Simulation summary

[r2SCAN] trigonal La2Pt3PdSn2 (P3m1): density of states within about 0.2 eV of the Fermi level = 0.529 states/eV per atom